DFT results

When Mn-doped, O-deficient tetragonal Hf0.5Zr0.5O2 (P42/nmc) with Mn on 9.38% of cation sites and compensating vacancies on 4.69% of O sites (zero pressure, one Zr15Hf14Mn3O61 SQS) is calculated with r²SCAN+rVV10 (remark: not checked against measurements; the tetragonal cell is distorted, and is tetragonal only on average), the Hill bulk modulus is 196 GPa and the Hill shear modulus is 66 GPa. We ran PBEsol on Pca2_1 Hf0.5Zr0.5O2:Mg with 3.12% Mg on the cation sublattice and 1.56% compensating plus 3.12% uncompensated V_O on the O sublattice (zero pressure, one Zr16Hf15MgO61 SQS) (remark: not checked against measurements) and found that its Hill bulk modulus is 200 GPa and its Hill shear modulus is 96 GPa.